## orthorhombic Bi₂Se₃ (Pbcn, orthorhombic), NM calculation
r²SCAN+rVV10 results
mass density: 7.30 g/cm3
cohesive energy: 3.02 eV atom⁻¹
experiment: Bi2Se3 (R-3m): density = 7.51 g/cm³ (298 K), cohesive energy = 2.62 eV per atom (heats of formation)

## monoclinic MnMg₂O₃ (C2/m, monoclinic)
r²SCAN+U results
mass density: 4.24 g/cm3
decomposition energy ΔEd (compound minus competing phases): 19 meV per atom

## tetragonal Zr₂Pr₃Sb₃ (P4/mmm, tetragonal)
r²SCAN+rVV10 results
mass density: 6.91 g/cm3
decomposition energy ΔEd (compound minus competing phases): 58 meV per atom
total density of states (TDOS) at EF: 0.60 per eV per atom

## orthorhombic NbSBr (Imm2, orthorhombic)
r²SCAN+rVV10 results
mass density: 5.07 g/cm3
decomposition energy ΔEd (compound minus competing phases): 18 meV per atom
cohesive energy: 5.03 eV atom⁻¹

## NiMn2F6 (P-421m)
GGA-PBEsol results
mass density: 4.28 g/cm3

## orthorhombic ScCuSrTe₃ (Cmcm, orthorhombic)
r²SCAN results
mass density: 5.71 g/cm3
decomposition energy ΔEd (compound minus competing phases): -6 meV per atom
cohesive energy: 4.06 eV atom⁻¹

## monoclinic Ni₂Li₃SbO₆ (C2/m, monoclinic)
r²SCAN+U results
mass density: 5.26 g/cm3
decomposition energy ΔEd (compound minus competing phases): -28 meV per atom

## monoclinic BaSb₂N₄ (P2₁, monoclinic)
r²SCAN+rVV10 results
mass density: 5.64 g/cm3
decomposition energy ΔEd (compound minus competing phases): 379 meV per atom
cohesive energy: 3.89 eV atom⁻¹

## hexagonal CuLi₂As (P6₃/mmc, hexagonal)
r²SCAN results
mass density: 4.28 g/cm3
decomposition energy ΔEd (compound minus competing phases): -15 meV per atom
cohesive energy: 3.07 eV atom⁻¹
total density of states (TDOS) at EF: 0.08 per eV per atom

## Cu2TeS3 (P31m)
r²SCAN+rVV10 results
mass density: 4.12 g/cm3
cohesive energy: 3.41 eV atom⁻¹

## monoclinic Ni₂Ag₃Cl₁₀ (C2/m, monoclinic)
r²SCAN+U+rVV10 results
mass density: 3.99 g/cm3
decomposition energy ΔEd (compound minus competing phases): 24 meV per atom

## tetragonal Be₂AuCo₂ (I4/mmm, tetragonal)
r²SCAN results
mass density: 10.18 g/cm3
cohesive energy: 4.19 eV atom⁻¹
total density of states (TDOS) at EF: 0.608 per eV per atom